BaTeSe2 (space group P4mm) was studied in DFT (PBEsol), where its theoretical band gap equals 0.0 eV.